Computed values

Pd₄MnLu₃ (Im3̄m); r2SCAN; formation energy from the elements: -0.8 eV atom⁻¹
NbO₂F (niobium dioxide fluoride) (P2₁); r²SCAN+rVV10; formation energy from the elements: -3.1 eV atom⁻¹
VScB₄ (P6/mmm); r2SCAN; formation energy from the elements: -0.9 eV atom⁻¹
IrNaS₂ (R3m); r2SCAN; formation energy from the elements: -0.8 eV atom⁻¹
Be₂Rb₂O₃ (P2₁/c); r²SCAN+rVV10; formation energy from the elements: -2.3 eV atom⁻¹
RbMoO3F (Cm); LDA; formation energy from the elements: -2.5 eV atom⁻¹
MoInS₂ (P6̄m2); vdW-DF3-opt2; formation energy from the elements: -0.7 eV atom⁻¹
Ba₄N₂HCl (P3̄m1); r²SCAN+rVV10; formation energy from the elements: -1.2 eV atom⁻¹